Simulation summary

a-SiO2 (4.1 OH/nm²), (2,4-dimethylpentadienyl)(ethylcyclopentadienyl)ruthenium adsorbed on a full inhibitor layer of trimethoxy(propyl)silane (bound by Si(nPr)(OMe)3 + H* → SiC5H13O2* + CH4O; 2.8 per nm²), cell footprint 1.45 nm², gas pressure set to 10 Pa by transition-state theory on optB88-vdW//r²SCAN+rVV10 (remark: not checked against measurements; one patch of a glass that a learned potential made; the slab has a lower form; with estimated vibrations) -> log10 of the equilibrium fractional coverage by the intact molecule at 250 °C, ignoring reactions -7.4